DFT results

Crystal, System, Theory, Remark, Bond distance R(O–Mo) [Å], Perpendicular height above the outermost heavy atom of the adsorbate-free substrate [Å]
hydroxyl-terminated hexagonal La2O3(0001) with a surface OH density of 10.0 nm⁻², "O atom (bonded to Mo) of intact adsorbed MoO2Cl2, surface coverage 0.83 nm⁻²", r2SCAN+rVV10, "one of several forms of this termination; the surface is metastable, as it has a lower form; partly dissociated, with a bond stretched by over 18%; a bond of the surface opens", 1.71, 1.6